* the aqueous cleavage of the Si-C bond of Si(OH)2F-CH3 (a cluster model of a low-k organosilicate) by HF, 3 further explicit waters, etchant at 1 mol/L, associative path: PBE0-D3(BJ)/SMD//B3LYP-D4 (remark: this method missed its lab check) activation free energy at 25 °C (largest rise from the reactants or any earlier minimum) 148.7 kJ/mol, log10 of the per-bond transition state theory rate in s⁻¹ at 25 °C in 1 M etchant -13.3
* gaseous AsCl2(NEt2), name: dichloro(diethylamino)arsine: ωB97M-V without VV10//ωB97X-D3(BJ) permanent dipole moment (PDM) 3.39 D
* the gas-phase protolysis MoCl4 + CH3CH(CH3)OH → Mo(CH3CH(CH3)O)Cl3 + HCl: ωB97X-D3(BJ) d(Mo-Cl) for the reacting bond of reactant 1 2.22 Å, Mayer bond order (MBO) of the reactive Mo–Cl bond in the first reactant 1.12, Hirshfeld charge of Mo in the first reactant 0.61 e, H–O interatomic distance for the bond undergoing reaction in the second reactant 0.96 Å, MBO(H–O) for the reacting bond in the second reactant 0.98
* gaseous GeOBr, name: bromooxogermanium: PBE0-D3(BJ)//ωB97X-D3(BJ) (remark: not checked against measurements) IP_vert 10.16 eV, adiabatic ionization energy (rearranged cation) 8.95 eV, vertical electron affinity EA_v 2.97 eV, adiabatic electron affinity (AEA) 3.40 eV, negative-ion vertical detachment energy 3.69 eV
* atomic N adsorbed on α-quartz SiO2(0001) with 9.7 geminal silanols per nm², coverage 0.70 per nm², reacted: NOH (with OH from the surface, on Si): rev-vdW-DF2//r²SCAN+rVV10 (remark: the same calculation in r2SCAN+rVV10 missed its lab check; other products may be lower) energy change on reactive adsorption of the gas-phase molecule (negative if exothermic) -1.33 eV
* surface step NiCl₂* + H* ⟶ NiCl* + HCl* on NiSi₂(111) terminated by Si: rev-vdW-DF2 r(Ni···Cl) of the scissile bond in the transition structure 3.63 Å, r(Cl···H) of the newly forming bond in the transition structure 1.58 Å, rigid-slab imaginary frequency at the first-order saddle point, given as a positive number 899 cm-1, net Bader charge on the adsorbate in the activated complex -0.90 e, ZPE correction to E_a,fwd -0.11 eV
* CH3C(CH2)CC(CH2)CH3 adsorbed on Ru(10-11): rev-vdW-DF2 (remark: this method missed its lab check) E_form using CH₄ gas and H₂ gas as references 3.96 eV
* gaseous CuH(dmap)⁻, singlet, anion of: (1-dimethylamino-2-propoxo)hydridocopper: ωB97X-D3(BJ) E_ZPE 4.793 eV
* bare β-Si₃N₄ (0001) surface, Cl atom (in Cl3Hf; bonded to Hf, and to Si of the surface; one of 3 alike) of the adsorbed product of the step HfCl4 → HfCl3* + Cl*, adsorption density 0.67 nm⁻²: r²SCAN ΔSCF on r²SCAN+rVV10 geometries (remark: its lab check passed, but had no case like this; the surface is metastable, as it has a lower form; the product may have lower forms) Cl 2p3/2 core-level binding energy (CLBE, from the surface's pre-adsorption vacuum level, aligned to one measured peak) 206.00 eV
* gas-phase abstraction Ru(C2H5)Cp(CO)2 + OH → Ru(C2H4)Cp(CO)2 + H2O: ωB97X-D3(BJ) first product's Hirshfeld charge on ruthenium 0.32 e, length of the newly formed O–H bond in the second product 0.96 Å, MBO of the newly formed O–H bond in product 2 1.00, Hirshfeld charge at the O center of the second product -0.33 e
* amorphous InGaZnO₄, O atom (neighbours Ga at 1.96 Å (which has 6 O), In at 2.10 Å (6 O), In at 2.14 Å (5 O); 2.59 Å from the defect) at interstitial H (charge -1; as H on metal; nearest metals In at 1.8 Å, In at 1.8 Å, Ga at 2.7 Å, Ga at 3.1 Å and In at 3.2 Å): r²SCAN (remark: such values missed their lab check; a learned potential made the glass; usually not the lowest form at this charge) ¹⁷O QCC (C_Q) 5.09 MHz, η_Q 0.29
* bare Mo(110), reaction Mo(CO)6 → Mo(CO)5* + CO* at a full inhibitor layer of pyrrole (bound by pyrrole → C4H4N* + ½ H2; 4.6 per nm²), 1.54 nm² cell, gas at 10 Pa: transition-state theory on rev-vdW-DF2//r²SCAN+rVV10 (remark: not checked against measurements; a structure isn't fully relaxed; from a constrained structure, not a true saddle; with estimated vibrations) common logarithm of the forward reaction rate coefficient (per second, from the adsorbed state) at 250 °C -26.6
* K + Mo system (two neutral atoms in free space), lowest state found, head-on (180° c.m. scattering), c.m. energies: scalar-relativistic CCSD(T) (remark: not checked against measurements; less sure, as one determinant describes the pair poorly) r_min at 1 eV 2.283 Å, r_min at 3 eV 2.008 Å
* As + La system (two neutral atoms in free space), lowest state found, positive when the dipole vector (− to +) points toward La: scalar-relativistic r²SCAN μ at 2.2 Å separation 6.68 D
* carbon (C) (Fd-3m), Coᵢ migration, path: the lowest for long-range travel, charge 0: r²SCAN migration energy 0.41 eV
* Σ5 (430)/(100)[001] asymmetric tilt grain boundary in rock-salt MgO: r²SCAN radius of the largest interstitial hole, to the nearest nucleus 2.53 Å